Simulation summary

| formula | functional | remark | thermochemical threshold E_th(0 K) [eV] |
|---|---|---|---|
| gas-phase electron-impact dissociative ionization BiI₂ + e⁻ → I⁺ + BiI + 2e⁻ | ωB97M-V//ωB97X-D3(BJ) | not checked against measurements | 11.94 |